compound, space group, system, method, remark, result
NaRhF6, R-3, -1.6% biaxial strain in the (0001) plane, AM05, -, DOS within ~0.2 eV of E_F 0.884 states/eV per atom; DOS spin polarization near E_F -99.95 %; maximum spin magnetic moment on a single atom 1.115 μB
Sr2CuO2I, "R-3m, no. 166", -, DFT (LDA), doubtful, directional harmonic mean hole mass ⟨1/m_h*⟩⁻¹ 7.337 mₑ
Zr6BSi2, "P-62m, no. 189", -, DFT (PBEsol), -, resistivity ρ at 300 K 74.5 micro-ohm cm
Sr2Cu2HfSe5, "C2/m, no. 12", -, DFT (PBEsol), -, volume per atom 22.4 Å^3/atom
K3PS3, "R3m, no. 160", -, DFT (PBEsol), without LO-TO splitting, highest phonon wavenumber at q = 0 (without LO–TO splitting) 443 cm⁻¹
Ba2CdO3, "Immm, no. 71", -, MACE-MPA-0 (machine-learned potential), -, volume per atom 19.0 Å^3/atom
Au2CdPbS2Se2, "Fmm2, no. 42", -, AM05, -, DOS within ~0.2 eV of E_F 0.457 states/eV per atom
Pd3Au, "I4/mmm, no. 139", (100) plane strained biaxially by -2.25%, PET-OMat-S (machine-learned potential), -, volume per atom 15.8 Å^3/atom